Calculated properties

formula; case; method; remark; smallest single-jump barrier for the vacancy to move, charge +2 [eV]
amorphous InGaZnO4 with an O vacancy, quenched at a rate of 270 K/ps; mean over 3 sites with 2 In + 1 Ga around the O site; hybrid DFT (HSE06); "a learned potential made the glass; not checked against measurements"; 0.82